Simulation summary

- α-cristobalite SiO2(101) with 4.9 single silanols per nm², reaction O-H* + B(OMe)3 → O-B(OMe)2* + MeOH (first ligand exchange), 1.63 nm² cell: HSE06-D3(BJ)//r²SCAN+rVV10 with a ωB97M-V cluster correction (remark: r2SCAN+rVV10 missed its lab check on barriers) ΔE‡ relative to the adsorbed reactants 1.27 eV, ΔETS (vs. separated reactants) 0.33 eV, reverse activation energy relative to the adsorbed products 1.09 eV, largest energy rise from any state to any later state along the reaction coordinate, including product desorption 1.27 eV